Simulation summary

Compound	Space group	Case	Functional	Remark	Result
K2IrBr6	C2/m, #12	(001) surface, film 17.8 angstroms in thickness	DFT-LDA	doubtful	work function 5.74 eV
MgVO3	Cmcm, #63	(010) surface, film 5.1 angstroms in thickness	HSE06 hybrid DFT	-	ionization potential 6.60 eV
SrSnS2	P21/m	(010) surface, 6.2 Å film	PBEsol+D3(BJ)	-	electron affinity 3.55 eV
MgIn2SiN4	I-42m, #121	-	HSEsol	-	computed band gap 2.40 eV
MgRh2Si	Fm-3m	(110) surface, 10.5 Å film	DFT-LDA	doubtful: it includes the strain energy of another functional's geometry	surface energy 1.66 J/m²
ilmenite-type ZnGeO3	R-3	Sn substituting for Zn, 1 in 8	DFT (PBEsol)	-	substitution energy 2.29 eV
CrIr2Ru3	Amm2, #38	-	DFT-LDA	doubtful: it includes the strain energy of another functional's geometry	energy of mixing from CrRu5 and CrIr5 in the Amm2 structure -64.65 meV/atom
HfPd3Al2	P-3m1, #164	(10-10) surface, film 11.5 angstroms in thickness	DFT (PBEsol)	-	surface energy 1.84 J/m²
Pb4Cd3Te3Se4	Cm, #8	-	MS-B86bl	doubtful: the gap is so narrow that the bands may be inverted	mean electron effective mass 0.25 electron masses
La3Au2Si4	C2/m, #12	(010) surface, film 6.4 angstroms in thickness	DFT (PBEsol)	-	density of states within about 0.2 eV of the Fermi level 0.683 states/eV per atom
TlCuHfS3	Cmcm	-	r2SCAN meta-GGA	-	volume 21.5 Å³ per atom
12H polytype of CdI2	P-3m1, #164	isolated sheet, 2 layers thick	DFT-LDA	-	ionization potential 6.13 eV